Calculated properties

We ran r2SCAN-D4//ωB97X-D3(BJ) on the gas-phase dissociative electron attachment e⁻ + SeEtF → SeEt + F⁻ (remark: not checked against measurements) and found that its thermochemical threshold energy at 0 K is 0.19 eV.
When the H⁻ + Nb(O)H⁺ ion-pair channel of gas-phase Nb(O)H2 under electron impact is calculated with PBE0-D3(BJ)//ωB97X-D3(BJ) (remark: not checked against measurements), the thermochemical threshold energy at 0 K is 9.84 eV.